Computed values

At the DFT-r2SCAN level, Sc2Mn3Ni (C2/m) shows a bare plasma frequency ωpl of 1.86 eV, an rms band velocity at the Fermi level of 1.48 ×10⁵ m/s, a figure of merit ρ0λ of 23.3 ×10⁻¹⁶ Ω m², a ħω_p,min of 1.70 eV, a maximum Drude plasma frequency of 1.99 eV and a best-axis ρλ of 21.0 ×10⁻¹⁶ Ω m².